| Formula | Space group | Method | Result |
|---|---|---|---|
| orthorhombic WSnO₅ | #38 | PBEsol | density 6.490 g/cm³; ⟨dNN⟩ 1.897 Å; lattice constant a 3.808 Å; cell parameter along the b axis 3.793 Å; c 13.55 Å; avg. NN distance at the Sn site (5 neighbors) 2.019 Å |
| orthorhombic ZnGeO₃ | #72 | PBE | density 4.298 g/cm³; ⟨dNN⟩ 1.809 Å; lattice constant a 9.888 Å; cell parameter along the b axis 10.08 Å; c 5.769 Å; avg. NN distance at the Ge site (4 neighbors) 1.768 Å |